DFT (r2SCAN) gives CuPtW (space group P4/nmm, No. 129) ((110) plane strained biaxially by +1%) an ε_zz (z normal to the (110) plane) of -1.202 %.
DFT (r2SCAN) predicts that Cu2GeMgS2Te2 (space group Fmm2, No. 42) (at the lattice parameters of Cu2CdGeS2Te2) has a nearest-neighbor distance averaged over all atoms of 2.418 Å and a mean Mg-site bond distance (CN = 4) of 2.664 Å.
r2SCAN+SOC predicts that SrLa2Hg3 (space group P4/mmm) has an average volume per atom of 29.9 Å^3/atom.
HISS predicts that Cs2PtCl2Br2 (space group Pmm2) (-1% biaxial strain in the (001) plane) has a theoretical E_g of 4.12 eV.
r2SCAN-L gives CuMoRh (space group Imm2, No. 44) an average volume per atom of 13.8 Å^3/atom.
DFT (PBEsol) gives CaMgSe2 (space group Cmcm, No. 63) an average volume per atom of 24.9 Å^3/atom.
DFT (r2SCAN) gives BaIrGe (space group P4/nmm) (+3% biaxial strain in the (001) plane, other dimensions held) a DOS within ~0.2 eV of E_F of 0.668 states/eV per atom, an E_strain of 22.42 meV atom⁻¹ and an average in-plane stress (σ_xx + σ_yy)/2 (tensile > 0) of 3.822 GPa.
hybrid DFT (HSE06) predicts that CsK3AuCl3 (space group Pm-3m) has a theoretical smallest valence-to-conduction band gap at the same k-point of 4.679 eV.
DFT-LDA gives Ag2AuSc (space group P4mm, No. 99) a formation energy of -0.39 eV/atom.
MACE-MPA-0 (machine-learned potential) predicts that KNaOsO4 (space group I-4) (remark: doubtful: it relaxed to a cell whose proportions differ from the given one's by over 8%; without LO-TO splitting) has a highest-frequency Γ mode without LO–TO splitting of 863 cm⁻¹.
hybrid DFT (HSE06) gives Be2Si2BiSb3 (space group C2) a formation energy of 0.08 eV/atom.
r2SCAN+SOC gives Ca2Ga3Sr (space group P4/mmm, No. 123) an average volume per atom of 25.9 Å^3/atom.
DFT (PBEsol) predicts that AuV2 (space group C2/m, No. 12) (uniaxial strain ε = -1.6% along [001]) has a min. optical phonon freq. at Γ (imag. as negative) of 100.8 cm⁻¹.
mTASK predicts that CuHf2Pd (space group Fm-3m, No. 225) has a theoretical E_g of 0.00 eV.
PET-MAD-S 1.6 (machine-learned potential) predicts that Mg4S2Se3Zn (space group Imm2, No. 44) ((001) plane strained biaxially by -1.5%) has an E_strain of 1.898 meV atom⁻¹ and an average in-plane stress (σ_xx + σ_yy)/2 (tensile > 0) of -0.863 GPa.
HSE06+D3(BJ) gives MoReS3Te (space group P3m1, No. 156) a DOS within ~0.2 eV of E_F of 0.280 states/eV per atom, a modulus of rigidity (Hill average) of 51.73 GPa, a polycrystalline Young's modulus (Hill) of 126.6 GPa, an elastic tensor component C11 of 238.9 GPa, an elastic tensor component C12 of 48.63 GPa and an elastic tensor component C13 of 26.46 GPa.
PET-OMat-S (machine-learned potential) predicts that Al2SnTe (space group I-42d, No. 122) has a min. optical phonon freq. at Γ (imag. as negative) of 55.77 cm⁻¹.
DFT (PBEsol) predicts that Re3Si (space group Pm-3n) has an average volume per atom of 14.1 Å^3/atom.
vdW-DF2 gives Ir4Ni (space group R-3m, No. 166) a theoretical E_g of 0.00 eV.
hybrid DFT (HSE06) predicts that CoGeV (space group P63/mmc, No. 194) has a theoretical E_g of 0.00 eV.
SevenNet-0 (machine-learned potential) gives FeMn4 (space group I4/m, No. 87) (at the lattice parameters of FeNi4) a min. optical phonon freq. at Γ (imag. as negative) of 148.7 cm⁻¹.
r2SCAN+D3(BJ) gives Br6CaCs2Sr (space group Fm-3m, No. 225) a theoretical smallest valence-to-conduction band gap at the same k-point of 4.988 eV.
LAK predicts that Nb2TiAu2 (space group I4/mmm) (on the lattice of Nb2VAu2) has a DOS within ~0.2 eV of E_F of 0.899 states/eV per atom.
DFT (r2SCAN) gives BiKNa2O4 (space group I-42m, No. 121) a formation energy of -1.46 eV/atom.
rVV10 gives Ge6SeS5 (space group Cm) (remark: doubtful: it relaxed to a cell whose proportions differ from the given one's by over 8%) a theoretical E_g of 0.29 eV.
hybrid DFT (HSE06) gives HfN2Sc (space group P63/mmc, No. 194) an average volume per atom of 11.5 Å^3/atom.
DFT (r2SCAN) gives Bi2S3SbSc6 (space group C2/m, No. 12) a min. optical phonon freq. at Γ (imag. as negative) of 75.19 cm⁻¹.
DFT (r2SCAN) predicts that magnesium wolframate (space group I41/a, No. 88) has a conduction-band effective mass of 1.40 mₑ.
HISS predicts that Ti2SSeTe2 (space group R3m) has a theoretical E_g of 1.05 eV.
DFT-LDA gives AlHCl (space group I4/mmm) (on the lattice of InHCl) a theoretical smallest valence-to-conduction band gap at the same k-point of 2.115 eV.
DFT-LDA predicts that CoIn (space group Pm-3m, No. 221) has a DOS within ~0.2 eV of E_F of 0.766 states/eV per atom, an average Fermi velocity of 2.880 10⁵ m/s, a spin polarization near the Fermi level of 20.69 % and a largest on-site spin moment of 0.183 μ_B.
DFT (PBEsol) gives Ca2MgS3 (space group P-3m1, No. 164) a formation energy of -1.95 eV/atom.